Within r2SCAN meta-GGA, As2 Ba1 Cd1 Cs2 (I4mm) is found to have a V/N of 38.8 Å^3/atom.
Within TM, N1 Sc1 Zr2 (P6₃/mmc) (remark: doubtful: it includes the strain energy of another functional's geometry) is found to have a formation energy per atom of -0.94 eV atom⁻¹.
In4 Mg1 S1 Sb4 (R3m) was studied in DFT (PBEsol), where its formation energy per atom equals -0.25 eV atom⁻¹.
Within DFT-LDA, Bi2 Hf3 Sc1 (P4̄m2) (remark: doubtful: it includes the strain energy of another functional's geometry) is found to have a formation energy per atom of -0.18 eV atom⁻¹.
Within HSE12s, Co1 Fe2 Ni4 (Imm2) is found to have a theoretical band gap of 0.00 eV.
Within HSE06 hybrid DFT, C5 Nb1 Ta4 (I4/m) is found to have a D(E) averaged from about 0.2 eV below to about 0.2 eV above E_F of 0.269 states/eV per atom.
Within HSE06 hybrid DFT, La2 Sb4 Zn1 (P4̄m2) is found to have a D(E) averaged from about 0.2 eV below to about 0.2 eV above E_F of 0.263 states/eV per atom.
Within PET-MAD-S 1.6 (machine-learned potential), S7 Se1 Sn3 Ti1 (R3m) is found to have a V/N of 23.3 Å^3/atom.
Within vdW-DF-cx, Cu1 Mn2 Nb1 O6 (R3) is found to have a magnetic moment of 0.20 μB/atom.
Al1 As4 B1 Ga6 N4 (P1) ((001) biaxial strain, ε = +1.5%) was studied in r2SCAN meta-GGA, where its strain energy equals 4.840 meV/atom and its mean biaxial stress (tension positive) equals 3.310 GPa.
Y2CuZn4Ga3 (P-4m2) (+2% biaxial strain in the (100) plane, other dimensions held) was studied in DFT (PBEsol), where its D(E) averaged from about 0.2 eV below to about 0.2 eV above E_F equals 0.368 states/eV per atom, its strain energy equals 9.061 meV/atom and its mean biaxial stress (tension positive) equals 3.946 GPa.
Ag1 Au3 Sn3 (Cm) was studied in r2SCAN meta-GGA, where its D(E) averaged from about 0.2 eV below to about 0.2 eV above E_F equals 0.329 states/eV per atom.